DFT results

CaSc2SnO6 (R3) by PBEsol => direction-averaged hole mass mh (harmonic mean) 2.617 mₑ, polycrystalline shear modulus in the Voigt-Reuss-Hill approximation 70.67 GPa, polycrystalline Young's modulus (Hill) 184.5 GPa, single-crystal elastic constant C11 278.1 GPa, single-crystal elastic constant C12 135.6 GPa
Mg5STe4 (R3m) by r2SCAN => direction-averaged hole mass mh (harmonic mean) 0.546 mₑ
CsRb3TeSe (I212121) by PBEsol => direction-averaged hole mass mh (harmonic mean) 1.966 mₑ, polycrystalline shear modulus in the Voigt-Reuss-Hill approximation 5.63 GPa, polycrystalline Young's modulus (Hill) 14.83 GPa, Γ-point frequency of the computational cell's topmost phonon branch 96.18 1/cm, excess enthalpy over a mechanical mixture of P-4m2 CsRb3Te2 and P-4m2 CsRb3Se2 5.455 meV atom⁻¹, Poisson's ratio νH in the Hill approximation 0.317
monoclinic Au2HgSiS3Te (Cm, no. 8) by r2SCAN => direction-averaged hole mass mh (harmonic mean) 0.465 mₑ
Sr3STe2 (P-3m1) by r2SCAN => direction-averaged hole mass mh (harmonic mean) 0.441 mₑ
tetragonal MgK2ZnH4F2 (I4/mmm, no. 139) by r2SCAN => direction-averaged hole mass mh (harmonic mean) 0.555 mₑ, Γ-point frequency of the computational cell's topmost phonon branch 1500 1/cm
cubic Pb6SiO8 (F-43m, no. 216) by r2SCAN => direction-averaged hole mass mh (harmonic mean) 2.168 mₑ
tetragonal Ca4AsBiO (I4mm, no. 107) by r2SCAN => direction-averaged hole mass mh (harmonic mean) 0.305 mₑ